[RPBE] adsorbed Ni monomer on compressively strained Cu(100) (3%, biaxial) (remark: not checked against measurements): lowest hopping diffusion barrier = 0.669 eV, E_exch, barrier for swapping with a top-layer atom = 0.850 eV
[RPBE//rev-vdW-DF2] the reaction HfH(cyclo[CCHCHCHCH])Cp(NH)* → Hf(cyclo[CCHCHCHCH])Cp(NH)* + H* on Hf/N-terminated HfN(100) (remark: this method puts whole depositions too far uphill): energy of reaction with all species adsorbed separately = 0.55 eV